Computed values

- Ni₂MnMg₃ (Fd3̄m): r2SCAN meta-GGA site moments (Mg) -0.05 μB, site moments (Mn) 3.39 μB, site moments (Ni) 0.40 μB
- ScCeRb₂S₄ (P2/m): r²SCAN+rVV10 site moments (Ce) 0.98 μB